Simulation summary

When Co(tmeda)Cl2 adsorbed on Co/Si-terminated CoSi(100) precovered with 10.2 H per nm² (1.56 nm² cell, tmeda: tetramethylethylenediamine) is calculated with rev-vdW-DF2, the total net Bader charge summed over the adsorbate atoms is -0.69 e, the ΔWF on adsorption is -0.94 eV and the highest harmonic vibrational frequency of the adsorbate is 3075 cm-1. We ran r2SCAN meta-GGA on an O atom (bonded to 2 In and 2 Zn; 3.59 Å from the defect) at an O vacancy (charge +2; the missing O was bonded to 3 In and 1 Zn; nearest metals In at 2.2 Å, In at 2.3 Å, Zn at 2.7 Å, In at 2.7 Å and In at 3.4 Å) in non-crystalline In-Zn oxide of metal composition In:Zn = 5:1 (remark: such values missed their lab check; a learned potential made the glass) and found that its ¹⁷O QCC (C_Q) is 1.25 MHz and its asymmetry η_Q of the quadrupole coupling tensor is 0.70. We ran TASK on a Ga vacancy near the interface of pseudomorphic Al0.5Ga0.5N on GaN(0001) (4.2 Å into the GaN from interface 2, the N face, (000-1), of GaN against Al0.5Ga0.5N, at a site bonded to 4 N) (remark: one site in one model; shallow levels aren't counted; the defect moves or rebonds away from this site) and found that its preferred charge state in the p-type limit (Fermi level at the GaN VBM) is 3 e and its stable charge state at the CBM of GaN is -3 e. When a K-for-Sc substitution in Al₇ScN₈ [Cm, No. 8] (ordered alloy, under the most favorable growth conditions for the defect, Δμ_K = 0 eV and Δμ_Sc = -3.33 eV relative to the elemental phases) is calculated with r²SCAN with HSE06 band edges + a polaron self-interaction correction (remark: the host itself is unstable; the chemical potentials are unsure; not converged with the cell's size; not checked against measurements), the charge-state -1 formation energy (E_F at the VB maximum) is 8.05 eV and the energy of defect formation with the Fermi level at the gap centre is 5.38 eV. When Te on Si's site next to interstitial O in diamond cubic Si [Fd-3m] (net spin 1 μB at charge +1 and 0 μB at charge 0) is calculated with r2SCAN meta-GGA (remark: depends on the cell's size), the ΔQ (+1/0) is 0.42 amu^½ Å and the largest atomic displacement between the +1 and 0 charge states is 0.04 Å. When the reaction Zn-O + H2 → Zn-H + H-O of one molecule with one Zn-O bond in a-Zn₂SiO₄ (at one 2.01 Å bond picked for a low product, with the attacked Zn bonded to 5 O, and the leaving O to 1 Si and 2 Zn at angles of 95° and 140° to the bond, with the molecule beside it, before it reacts) is calculated with r²SCAN+rVV10 (remark: a learned potential made the glass), the Bader atomic charge Q of the attacked zinc centre is 1.39 e, the net atomic charge of the leaving O from Bader analysis is -1.49 e, the Bader charge on the attacking H atom of the molecule is 0.05 e and the Bader charge on the transferred H atom is -0.05 e. We ran LAK on r²SCAN geometries on an O atom (neighbours Ga at 1.84 Å (which has 4 O), Ga at 1.85 Å (3 O), Zn at 1.97 Å (4 O); 3.04 Å from the defect) at an O vacancy with one H 4.3 Å away (charge 0; as H on metal; the missing O was bonded to 3 Ga; the metals nearest to the vacant site are Ga at 1.7 Å, Zn at 2.0 Å, In at 2.1 Å, Ga at 3.1 Å and Zn at 3.4 Å) in a-In–Ga–Zn–O with cation ratio In:Ga:Zn = 1:4:1 (remark: a learned potential made the glass; this form is never the stable one in HSE06) and found that its atomic s spin population ρ_s in the PAW sphere is 0.006 electrons and its α minus β p-electron population in the atom's PAW sphere is 0.078 electrons. We ran r²SCAN+rVV10 with HSE06 band edges on interstitial Ru in Ge4SeS3 [P-1] (an ordered alloy, with the pure elements as reservoirs) (remark: a lower state may be missing; not checked against measurements) and found that its energy of defect formation with the Fermi level at the gap centre is 1.27 eV and its most stable charge state with the Fermi level at midgap is 0.00 e.